## B-doped wurtzite Al0.75Sc0.25N with B on 8.33% of cation sites, (0001) film, -1% biaxial strain, one Al32Sc12B4N48 SQS
r2SCAN+rVV10 results
density: 3.357 g/cm³
effective polar phonon frequency (perpendicular to c): 609 cm-1
effective polar phonon frequency (along c): 553 cm-1

## monoclinic (P21/c) HfO2 with Co on 6.25% of the cation sites and compensating vacancies on 3.12% of the O sites, stress-free, one quasi-random Hf30Co2O62 cell
r2SCAN+rVV10 results
density: 9.817 g/cm³
effective polar phonon frequency: 345 cm-1